When orthorhombic GaIn$_{3}$Te$_{2}$Se$_{2}$ (F222) (uniaxial strain ∥ [001]: +1%) is calculated with DFT-HSE06, the calculated min. direct gap is 0.436 eV.
When tetragonal Al$_{3}$As$_{2}$Sb (I$\bar{4}$m2) (uniaxial strain ∥ [001]: +1.5%) is calculated with HSE06@PBE, the calculated min. direct gap is 1.855 eV.
When orthorhombic HfLuNO$_{2}$ (Pmma) is calculated with DFT-PBEsol, the calculated min. direct gap is 1.209 eV.
We ran DFT-PBE on tetragonal Y$_{2}$O$_{2}$Se (I4/mmm) (at p = 3 GPa) and found that its calculated min. direct gap is 2.570 eV.